Calculated properties

compound, space group, theory, result
CaAgAu, C2/m, DFT (r2SCAN), elastic constant (C46) 1.9 GPa
Ca2AgSn3, "Cm, #8", DFT (r2SCAN), states at the Fermi level 0.39 per eV per atom